crystal & system & theory & remark & bond length Br-Hf [Å] & height above the adsorbate-free surface's top heavy atom [Å] \\
\hline
hydroxylated (-111) face of monoclinic-phase HfO$_2$ bearing 2.3 terminal and 2.3 bridging OH groups per square nanometer & Br atom (in Br2Hf; bonded to Hf) of the adsorbed product of the step O-H* + O-HfBr3* → (O)2HfBr2* + HBr (earlier: HfBr4 binds at O-H and loses Br as HBr), adsorbate coverage of 0.76 per nm² & r2SCAN+rVV10 & the product may have lower forms & 2.50 & 2.8 \\